First-principles data

1. MoPt2Cu [P4/mmm]: PET-OMat-S (machine-learned potential) polycrystalline shear modulus in the Voigt-Reuss-Hill approximation 94.19 GPa, aggregate Young's modulus Y (VRH) 245.4 GPa, stiffness matrix element C11 374.2 GPa, stiffness matrix element C12 117.5 GPa, stiffness matrix element C13 158.1 GPa, stiffness matrix element C33 264.4 GPa
2. TiAl3 [P63/mmc]: PBEsol E_form -0.33 eV atom⁻¹ [measured: TiAl3 (I4/mmm): formation enthalpy = -34 kcal/mol]